compound & case & functional & Born effective charge Z* of Yb (average) [e] & Born effective charge Z* of Hf (average) [e] & Born effective charge Z* of Zr (average) [e] & Born effective charge Z* of O (average) [e] \\
\hline
Pca2₁ Hf0.5Zr0.5O2 with 12.5% Yb on cation sites, compensated by vacancies on 3.12% of O sites & stress-free, one quasi-random Hf14Zr14Yb4O62 cell & r2SCAN+rVV10 & 3.88 & 5.16 & 5.28 & -2.61 \\